First-principles data

formula	space group	case	method	longest Nb bond length in the first coordination shell [Å]	(V − V0)/V0 [%]
HfTaNb2C4	Cmmm	at 1.5 GPa	r²SCAN	2.254	-0.488
Ta5NbN6	Cm	at p = 20 GPa	r²SCAN	2.137	-5.406